r2SCAN+rVV10 with HSE06 band edges gives Pd_i in rhombohedral germanium(II) telluride (under the most favorable growth conditions for the defect) (remark: further charges may be stable) a defect formation energy with EF halfway between the VBM and CBM of 1.42 eV.